Computed values

Formula  Case  Theory  Remark  Result
step in which adsorbed N2H4 and adsorbed Br react to give adsorbed NH2NH and adsorbed HBr on W(110)  -  harmonic transition-state theory on r2SCAN+rVV10//rev-vdW-DF2  the same calculation in rev-vdW-DF2 missed its lab check on barriers; a lower path, on which other bonds change too, may exist  log10 of the forward rate constant in s⁻¹ at 200 °C, per site at unit coverages -10.2; log10 of the forward rate constant in s⁻¹ at 300 °C, per site at unit coverages -6.0; log10 of the forward rate constant in s⁻¹ at 400 °C, per site at unit coverages -3.0; log10 kb (s⁻¹ per site, unit coverages) at 300 °C 3.6
isolated Br⁰–Os⁰ atom pair  lowest state found, head-on (180° c.m. scattering), c.m. energies  scalar-relativistic ωB97M-V  not checked against measurements  minimum interatomic separation R_min in a collision at 300 eV 0.927 Å; minimum interatomic separation R_min in a collision at 1000 eV 0.685 Å; minimum interatomic separation R_min in a collision at 3000 eV 0.507 Å
amorphous In-Ga-Zn oxide (In:Ga:Zn = 1:1:2)  Zn atom (bonded to 4 O at 1.93 to 2.05 Å) (the lower in coupling of 2 such), defect-free, quenched sample 5  r2SCAN with semicore states  such values missed their lab check; a learned potential made the glass  ⁶⁷Zn quadrupole coupling C_Q (eQV_zz/h) -14.9 MHz
the aqueous cleavage of the Si-O bond of Si(OH)3-OPO(OH)2 (a cluster model of phosphosilicate glass) by HF  3 further explicit waters, etchant at 1 mol/L, associative path  r2SCAN-D4/SMD//B3LYP-D4  this method missed its lab check  ΔG(separated reactants → reactant complex) at 25 °C -23.6 kJ/mol; G_rel of the Si–F bond-forming, H-transfer transition state TS1 (25 °C, zero at separated reactants) 14.5 kJ/mol; ΔG(INT) vs. separated reactants (adduct, 25 °C) -27.0 kJ/mol; ΔG‡(TS2) with respect to the separated reactants for Si–O bond scission at 25 °C -12.3 kJ/mol; relative free energy of the product complex (PC) at 25 °C, with the sum of the isolated reactants set to zero -37.7 kJ/mol